DFT results

[rev-vdW-DF2] AlI3 surface species on a Ni2Al3(10-11) slab with aluminum termination (remark: some starts fell apart, so it may be short-lived): shortest Al(adsorbate)–Al(surface) bond length = 2.52 Å, nearest-neighbour I_ads–Al_surf distance = 2.79 Å, longest Al-I bond length in the adsorbate = 2.74 Å